I4/mmm OsAl2(001) on R-3m Ba3V2O8(01-12)
functional: r2SCAN+rVV10 with HSE06 band edges
VBO (OsAl2 − Ba3V2O8): 4.13 eV
CBO (OsAl2 − Ba3V2O8): -0.176 eV